[DFT (r2SCAN)] CrGa2Sb2 in Ibam, (010)-oriented surface, t_film = 11.7 Å: net magnetization = 0.41 Bohr magnetons per atom
[DFT (r2SCAN)] Cd2SnGeAs4 in I-42m: ΔHf = -0.14 eV/atom
[hybrid DFT (HSE06)] BaLaAuTe3 in P21/m, neutral Te vacancy (next to 2 Ba and 3 La), 24-atom supercell, elemental reference states (remark: doubtful: it includes the strain energy of another functional's geometry): formation energy E_f = 4.05 eV
[MVS] rock-salt CoO in Fm-3m: net magnetization = 1.50 Bohr magnetons per atom
[r2SCAN+SOC] Ba2Pd6SnP in R-3m, neutral Ba vacancy, 30-site supercell (remark: doubtful: the average over energy may be far from the value at the Fermi level itself, and can even change the other way): electronic DOS in a window of about ±0.4 eV centered on the Fermi energy = 0.360 states/eV per atom
[DFT (PBEsol)] ScZrZn2 in P4/mmm, (110)-oriented surface, t_film = 6.9 Å: surface energy = 1.61 J m⁻²
[HISS] Cu6InSn in P-6m2, (11-20)-oriented surface, t_film = 8.1 Å: calculated bandgap = 0.00 eV
[DFT (r2SCAN)] Ca4Mg3H14 in P-62m, neutral H vacancy (12-fold site), 63-atom cell: total magnetic moment per cell = 0.999 μB, largest on-site spin moment = 0.059 μB
[hybrid DFT (HSE06)] BeGeSb2 in I-42d, (110)-oriented surface, t_film = 4.1 Å: CBM depth below vacuum = 4.28 eV
[DD-PBE0] TiGaF5 in C2/c, neutral Ga antisite on the Ti site, 28-site supercell: calculated E_gap (HOMO-LUMO) = 3.526 eV, total magnetic moment per cell = 1 μB, largest on-site spin moment = 0.236 μB
[DFT (PBEsol)] MgCu2SiS3Se in Cm (remark: doubtful: it relaxed to a cell whose proportions differ from the given one's by over 8%): calculated max. energy gap near EF = 1.416 eV, calculated E_gap (HOMO-LUMO) = 1.416 eV
[DFT (r2SCAN)] VMo in Pmmn, (010) surface, 13.0 Å film: average nearest-neighbor distance ⟨dNN⟩ = 2.589 Å, slab thickness between the outermost nuclei = 10.86 Å, shortest interatomic distance = 2.550 Å